compound & case & method & remark & electronic adsorption energy ΔE$_{ads}$, exothermic negative [eV] \\
\hline
O$_{2}$ adsorbed on hydroxylated α-quartz SiO$_{2}$(0001) with 9.7 geminal OH groups per nm² & coverage 0.70 per nm², intact & HSE06-D3//r2SCAN+rVV10 & the same calculation in r2SCAN+rVV10 missed its lab check & -0.09 \\